Sc$_{3}$S$_{4}$ [I$\bar{4}$3d] | r²SCAN | density of states within about 0.4 eV of the Fermi level 0.621 states/eV per atom